Crystal  Space group  Theory  Result
Ba3CaGa4  C2/m  r2SCAN  Ba-5d N(EF) per eV per Ba atom 0.79; Ca-3d N(EF) per eV per Ca atom 0.52; Ga-4s N(EF) per eV per Ga atom 0.020; Ga-4p N(EF) per eV per Ga atom 0.83
o-silicon diphosphide  Pbam, No. 55  r2SCAN+rVV10  effective mass of holes in the a direction 0.71 m₀; b-axis hole mass mh,b 1.1 m₀; hole mass parallel to the c-axis 1.3 m₀